Compound; Case; Method; Remark; ΔH(298 K) of reaction [eV]
reaction MoOF4(g) + 1/2 (CH3)2NNH2(g) → Mo(s) + CO(g) + 1/2 N2(g) + 4 HF(g); -; ωB97M-V with measured sublimation enthalpies; this method missed its lab check; 0.66
reaction Co(iPr-dad)2(g) + Si2Cl6(g) → CoSi(s) + 4 CH3CHCH2(g) + SiCl2(g) + 4 HCN(g) + 4 HCl(g); iPr-dad: 1,4-diisopropyl-1,4-diazabutadiene; ωB97M-V with measured sublimation enthalpies and rev-vdW-DF2's formation energy of the solid; this method missed its lab check; 9.72
reaction 4/3 AlH3(N(CH3)3)(g) + RuCl4(g) → Ru(s) + 4/3 AlCl3(g) + 4/3 N(CH3)3(g) + 2 H2(g); -; ωB97M(2) with measured sublimation enthalpies; the same calculation in ωB97M-V missed its lab check; -6.55
reaction MoO2Cl2(g) + 5/3 Si3H8(g) → MoSi2(s) + SiCl2(g) + 2 SiO(g) + 20/3 H2(g); -; CCSD(T) with measured sublimation enthalpies and rev-vdW-DF2's formation energy of the solid; -; -0.61
reaction 2 Ni(CH2CHCH2)2(g) + 6 Al(CH3)2Cl(g) → Ni2Al3(s) + 3 Al(CH3)Cl2(g) + 21/2 C2H2(g) + 13 H2(g); -; ωB97M(2) with measured sublimation enthalpies and rev-vdW-DF2's formation energy of the solid; the same calculation in ωB97M-V missed its lab check; 23.46
reaction TaCl5(g) + 3/2 Si3H8(g) → TaSi2(s) + 5/2 SiCl2(g) + 6 H2(g); -; ωB97M(2) with measured sublimation enthalpies and rev-vdW-DF2's formation energy of the solid; the same calculation in ωB97M-V missed its lab check; 1.28
reaction Ni(Me-amd)2(g) + 2 SiH3N(CH3)2(g) → NiSi2(s) + 2 HMe-amd(g) + 2 CH3NCH2(g) + 3 H2(g); HMe-amd: N,N'-dimethylacetamidine, Me-amd: N,N'-dimethylacetamidinate; ωB97M-V with measured sublimation enthalpies and rev-vdW-DF2's formation energy of the solid; this method missed its lab check; -0.06
the reaction Ti(C6H6)2(g) + 3 Al(CH3)3(g) + 9/2 H2(g) → Al3Ti(s) + 2 C6H6(g) + 9 CH4(g); -; ωB97M(2) with measured sublimation enthalpies and rev-vdW-DF2's formation energy of the solid; the same calculation in ωB97M-V missed its lab check; -6.80
reaction 5 Al(C2H5)3(g) + TiCl4(g) → TiAl(s) + 4 Al(C2H5)2Cl(g) + 7/2 C2H4(g) + 7/2 C2H6(g); -; ωB97M-V with measured sublimation enthalpies and rev-vdW-DF2's formation energy of the solid; this method missed its lab check; -1.45
reaction 3 Rh(acac)(CO)2(g) + 2 Si2H6(g) → Rh3Si4(s) + 3 CH3CCH(g) + 3 CH2CO(g) + 6 CO(g) + 9/2 H2(g) + 3 H2O(g); acac: acetylacetonate; ωB97M(2) with measured sublimation enthalpies and rev-vdW-DF2's formation energy of the solid; the same calculation in ωB97M-V missed its lab check; 4.65
conversion of TaF₅(g) + 5 AlI₃(g) into elemental Ta(s) + 5 AlFI₂(g) + 5/2 I2(g); -; ωB97M(2) with measured sublimation enthalpies; the same calculation in ωB97M-V missed its lab check; 4.20
reaction Ni(acac)2(g) + AlI3(g) + 5/2 H2(g) → NiAl(s) + 2 CH3CCC(CH3)O(g) + 2 H2O(g) + 3 HI(g); acac: acetylacetonate; ωB97M-V with measured sublimation enthalpies and rev-vdW-DF2's formation energy of the solid; this method missed its lab check; 4.68